DFT results

| Formula | Space group | Case | Method | Remark | Substitution energy E_sub [eV] |
|---|---|---|---|---|---|
| MgZn4Te5 | I-4m2 | Cd atom occupying a Zn lattice site (site 1 of 2), 1 in 12 | SOGGA | doubtful: it includes the strain energy of another functional's geometry | 0.06 |
| MgCu2In | P63/mmc | Ag atom occupying a Cu lattice site, 1 in 12 | r2SCAN | - | 0.08 |